DFT results

formula	symmetry	theory	remark	energy relative to the I-4 ordering [meV per atom]
HgInGaTe4	Aem2, orthorhombic	GGA-PBEsol	-	15.33
ZnAl2Se4	Fmm2	r²SCAN	doubtful: it includes the strain energy of another functional's geometry	9.238
LiCuGa2S4	Aem2, orthorhombic	PET-OMat-S (machine-learned potential)	-	41.34
Cd2SnGeAs4	P1	LAK	doubtful: it includes the strain energy of another functional's geometry	61.55